When a (100) slab of Zr₂TiSi₂ in P4/mbm (6.8 Å thick layer) is calculated with PBEsol+DMFT, the largest screened d-shell local moment in the paramagnetic phase is 0.547 μ_B, the largest equal-time local magnetic moment of any d shell is 1.712 μ_B and the quasiparticle mass renormalisation is 1.240.
When the v_{Ti}× defect in TiTaCo₂Al₄ in P4mm (pure-element reservoirs, 32-atom supercell) is calculated with HSE (remark: doubtful: it includes the strain energy of another functional's geometry), the E_form is 3.14 eV.
We ran DFT-LDA on the v_{N}× defect (site 1 of 2) in Zr₄InN₃ in P6₃/mmc (pure-element reservoirs, 48-atom supercell) (remark: doubtful: it includes the strain energy of another functional's geometry) and found that its E_form is 4.18 eV.
We ran DFT-LDA on the Sb_{Se} defect in CuAl₂Se₄ in P4̄2m (1 of 16 replaced) and found that its ΔE_sub is 1.35 eV.
When a (100) slab of BaFeRhAs₂ in I4̄m2 (7.9 Å thick layer) is calculated with GGA-PBEsol (remark: doubtful), the electronic density of states near the Fermi level (within about 0.2 eV) is 0.539 states/eV per atom, the spin polarization P close to the Fermi level is -7.25 % and the maximum local spin moment is 2.102 μ_B.
We ran HSE on a (010) slab of CoIn₂ in Fddd (9.4 Å thick layer) (remark: doubtful) and found that its WF is 3.89 eV.
When the Pb_{Sn} defect in Zr₅Sn₃P in P6₃/mcm (1 of 12 replaced) is calculated with r²SCAN, the a-axis length is 8.608 Å, the cell length c is 5.960 Å, the average distance from the impurity site to the 13 nearest atoms is 3.247 Å and the change in average atomic volume is 0.305 %.
We ran optB88-vdW on InMnI₃ in C2/m (remark: not the ground state) and found that its magnetic moment is 1.00 μB/atom.
When the In_{Tl} defect in TlPdF₃ in Pm3̄m (1 of 8 replaced) is calculated with MACE-MPA-0 (machine-learned potential), the ΔE_sub is 0.19 eV.
We ran HISS on CaNi2P4 in Fddd and found that its theoretical E_gap is 0.00 eV.
When the (110) surface of BaCa2Sn in Cmcm (9.5 Å film) is calculated with SOGGA (remark: doubtful: it includes the strain energy of another functional's geometry), the E_surf is 0.71 J/m^2.
We ran BEEF-vdW on SnGe₂Se₂Te in P3m1 (remark: doubtful: it includes the strain energy of another functional's geometry) and found that its E_form is -0.24 eV/atom.
When the Ba_{Sr} defect (9-fold site) in Sr₄Nb₃O₁₀ in I4/mmm (1 of 8 replaced) is calculated with GGA-PBEsol, the ΔE_sub is 0.18 eV.
We ran HISS on a (001) slab of Zr₅Te₄ in I4/m (5.7 Å thick layer) and found that its electronic density of states near the Fermi level (within about 0.2 eV) is 0.614 states/eV per atom.
When Ag substituting for Ti (3-fold site) in TiO in P-62m (1 in 18) is calculated with GGA-PBEsol, the ΔE_sub is 4.89 eV.
We ran r²SCAN on a (101) slab of Ti₂Cr in I4/mmm (11.6 Å thick layer) and found that its mean distance to the closest neighbouring atom is 2.472 Å, its slab thickness d between the centres of the outermost atoms is 10.54 Å and its minimum distance between any two atoms is 2.400 Å.